Simulation summary

r2SCAN predicts that cubic Ba3 In2 O11 Zn5 (F-43m) has a field gradient Vzz (Ba) of -8.18 ×10²¹ V/m², a field gradient's asymmetry (Ba) of 0.43, a quadrupole coupling size (Ba) of 46.7 MHz, a highest NQR line (Ba) of 24.1 MHz, a field gradient Vzz (In) of -0.60 ×10²¹ V/m² and a field gradient's asymmetry (In) of 0.00.
r²SCAN+U gives cubic Mo1 O6 Ra2 Ta1 (Fm-3m) a field gradient Vzz (Ra) of -0.02 ×10²¹ V/m², a field gradient's asymmetry (Ra) of 0.00, a field gradient Vzz (Ta) of -0.113 ×10²¹ V/m², a field gradient's asymmetry (Ta) of 0.00, a quadrupole coupling size (Ta) of 8.67 MHz and a highest NQR line (Ta) of 1.86 MHz.
r²SCAN+rVV10 predicts that orthorhombic Mg(N3)2·6H2O (Fmmm) has a field gradient Vzz (Mg) of -0.51 ×10²¹ V/m², a field gradient's asymmetry (Mg) of 0.16, a quadrupole coupling size (Mg) of 2.47 MHz and a highest NQR line (Mg) of 0.738 MHz.
r²SCAN+rVV10 predicts that monoclinic Br8 Hg3 Pb1 (C2/m) has a field gradient Vzz (Pb) of -13.0 ×10²¹ V/m² and a field gradient's asymmetry (Pb) of 0.15.
r2SCAN gives tetragonal Ca1 In1 Sn2 (P4/mmm) a field gradient Vzz (Ca) of -0.34 ×10²¹ V/m², a field gradient's asymmetry (Ca) of 0.00, a quadrupole coupling size (Ca) of 0.335 MHz, a highest NQR line (Ca) of 0.072 MHz, a field gradient Vzz (In) of 4.24 ×10²¹ V/m² and a field gradient's asymmetry (In) of 0.00.
r2SCAN gives ZrAgZn11 (C2/m) a field gradient Vzz (Zr) of -1.05 ×10²¹ V/m², a field gradient's asymmetry (Zr) of 0.54, a quadrupole coupling size (Zr) of 4.46 MHz, a highest NQR line (Zr) of 1.27 MHz, a field gradient Vzz (Ag) of 3.87 ×10²¹ V/m² and a field gradient's asymmetry (Ag) of 0.67.
r²SCAN+rVV10 predicts that orthorhombic Ag1 Sc1 Sn1 Te3 (Cmcm) has a field gradient Vzz (Sn) of -4.24 ×10²¹ V/m² and a field gradient's asymmetry (Sn) of 0.27.
r2SCAN predicts that tetragonal Cr1 Cu4 Ni15 (P4/mmm) has a field gradient Vzz (Cr) of 1.08 ×10²¹ V/m², a field gradient's asymmetry (Cr) of 0.00, a quadrupole coupling size (Cr) of 3.91 MHz and a highest NQR line (Cr) of 1.96 MHz.
r²SCAN+rVV10 predicts that tetragonal Br4 Fr2 I2 Nb1 (I4/mmm) has a field gradient Vzz (I) of 28.7 ×10²¹ V/m², a field gradient's asymmetry (I) of 0.41, a quadrupole coupling size (I) of 477 MHz, a highest NQR line (I) of 139 MHz, a field gradient Vzz (Br) of 18.1 ×10²¹ V/m² and a field gradient's asymmetry (Br) of 0.55.
r2SCAN gives rhombohedral Ba3 Ca1 O6 Ru1 (R-3c) a field gradient Vzz (Ba) of -12.4 ×10²¹ V/m², a field gradient's asymmetry (Ba) of 0.91, a quadrupole coupling size (Ba) of 71.0 MHz, a highest NQR line (Ba) of 40.1 MHz, a field gradient Vzz (Ca) of -6.20 ×10²¹ V/m² and a field gradient's asymmetry (Ca) of 0.00.
r2SCAN predicts that tetragonal Ni1 Pt1 Rh1 Zn1 (I-4m2) has a field gradient Vzz (Ni) of -0.25 ×10²¹ V/m², a field gradient's asymmetry (Ni) of 0.00, a quadrupole coupling size (Ni) of 0.979 MHz, a highest NQR line (Ni) of 0.489 MHz, a field gradient Vzz (Rh) of 3.42 ×10²¹ V/m² and a field gradient's asymmetry (Rh) of 0.00.
r2SCAN gives rhombohedral Ca3 In1 Zn8 (R3m) a field gradient Vzz (In) of -2.26 ×10²¹ V/m², a field gradient's asymmetry (In) of 0.00, a quadrupole coupling size (In) of 42.2 MHz and a highest NQR line (In) of 7.03 MHz.
r²SCAN+rVV10 gives Ag2CdIBr3 (P1) a field gradient Vzz (Cd) of -1.25 ×10²¹ V/m², a field gradient's asymmetry (Cd) of 0.69, a field gradient Vzz (I) of 19.5 ×10²¹ V/m², a field gradient's asymmetry (I) of 0.80, a quadrupole coupling size (I) of 324 MHz and a highest NQR line (I) of 88.6 MHz.
r2SCAN predicts that rhombohedral Hf1 In1 S2 (R3m) has a field gradient Vzz (In) of 16.9 ×10²¹ V/m², a field gradient's asymmetry (In) of 0.00, a quadrupole coupling size (In) of 315 MHz, a highest NQR line (In) of 52.5 MHz, a field gradient Vzz (Hf) of -5.20 ×10²¹ V/m² and a field gradient's asymmetry (Hf) of 0.00.
r²SCAN+rVV10 gives monoclinic Br1 I5 Na6 (C2/m) a field gradient Vzz (Br) of 0.105 ×10²¹ V/m², a field gradient's asymmetry (Br) of 0.01, a quadrupole coupling size (Br) of 0.786 MHz and a highest NQR line (Br) of 0.393 MHz.
r2SCAN gives tetragonal Ba1 Ge1 Ru1 Zn2 (P4/mmm) a field gradient Vzz (Ge) of -26.7 ×10²¹ V/m², a field gradient's asymmetry (Ge) of 0.00, a quadrupole coupling size (Ge) of 127 MHz and a highest NQR line (Ge) of 21.1 MHz.
r2SCAN predicts that orthorhombic Ga1 Sc2 Zn2 (Cmmm) has a field gradient Vzz (Sc) of -1.27 ×10²¹ V/m², a field gradient's asymmetry (Sc) of 0.28, a quadrupole coupling size (Sc) of 6.76 MHz, a highest NQR line (Sc) of 1.44 MHz, a field gradient Vzz (Zn) of 5.94 ×10²¹ V/m² and a field gradient's asymmetry (Zn) of 0.65.
r²SCAN+rVV10 predicts that monoclinic C4H16CoN11O3 (C2/c) has a field gradient Vzz (Co) of 1.68 ×10²¹ V/m², a field gradient's asymmetry (Co) of 0.58, a quadrupole coupling size (Co) of 17.0 MHz and a highest NQR line (Co) of 3.52 MHz.
r2SCAN gives Y3Zr2NbN6 (C2/m) a field gradient Vzz (Zr) of 0.45 ×10²¹ V/m², a field gradient's asymmetry (Zr) of 0.34, a quadrupole coupling size (Zr) of 1.93 MHz, a highest NQR line (Zr) of 0.565 MHz, a field gradient Vzz (Nb) of -1.45 ×10²¹ V/m² and a field gradient's asymmetry (Nb) of 0.29.
r2SCAN gives tetragonal Co9 Si4 Y1 (I4/mcm) a field gradient Vzz (Y) of 2.99 ×10²¹ V/m², a field gradient's asymmetry (Y) of 0.00, a field gradient Vzz (Si) of -2.09 ×10²¹ V/m² and a field gradient's asymmetry (Si) of 0.76.
r2SCAN gives Sc5ZrN4 (C2/m) a field gradient Vzz (Zr) of -1.39 ×10²¹ V/m², a field gradient's asymmetry (Zr) of 0.09, a quadrupole coupling size (Zr) of 5.93 MHz and a highest NQR line (Zr) of 1.78 MHz.
r2SCAN gives In8Ga6Sn (R-3) a field gradient Vzz (Ga) of -2.57 ×10²¹ V/m², a field gradient's asymmetry (Ga) of 0.33, a quadrupole coupling size (Ga) of 10.6 MHz, a highest NQR line (Ga) of 5.40 MHz, a field gradient Vzz (Sn) of 0.42 ×10²¹ V/m² and a field gradient's asymmetry (Sn) of 0.00.
r²SCAN+rVV10 predicts that tetragonal Bi3 Ca4 F2 Sr2 (I4/mmm) has a field gradient Vzz (Sr) of -0.27 ×10²¹ V/m², a field gradient's asymmetry (Sr) of 0.00, a quadrupole coupling size (Sr) of 1.96 MHz, a highest NQR line (Sr) of 0.327 MHz, a field gradient Vzz (Ca) of 1.96 ×10²¹ V/m² and a field gradient's asymmetry (Ca) of 0.00.
r²SCAN+rVV10 gives monoclinic Br1 Cu2 Hg1 I3 (Cm) a field gradient Vzz (Cu) of -0.96 ×10²¹ V/m², a field gradient's asymmetry (Cu) of 0.26, a quadrupole coupling size (Cu) of 5.12 MHz, a highest NQR line (Cu) of 2.59 MHz, a field gradient Vzz (Br) of -18.6 ×10²¹ V/m² and a field gradient's asymmetry (Br) of 0.37.